Crystal	Symmetry	System	Method	Surface energy [J m⁻²]
orthorhombic Ge1 La2 Ni2(010)	Immm, no. 71	spin polarization neglected	r²SCAN	0.90
monoclinic La2 Sn1 Te1(24-1)	C2/c, no. 15	-	r2SCAN+rVV10	0.68